DFT results

transition-state theory on r²SCAN+rVV10 (no better than guessing on published processes) gives the initial uptake of Si2H6 with no inhibitor on dimerized Ge(100) (2×1) with one Ge-H bond on every dimer atom vs. a-SiO2 with [OH] = 4.1 nm⁻² (gas-phase precursor at a pressure of 10 Pa) (remark: this method missed its lab check on sticking probabilities; first steps on ideal surfaces, not a film's selectivity; one patch of a glass that a learned potential made; the slab has a lower form; this approach missed its lab check on selectivity) a log10 relative uptake rate (H-terminated Ge vs. SiO2, 400 °C) of -1.9, a log10 relative uptake rate (H-terminated Ge vs. SiO2, 500 °C) of -1.3 and a log10 relative uptake rate (H-terminated Ge vs. SiO2, 600 °C) of -0.9.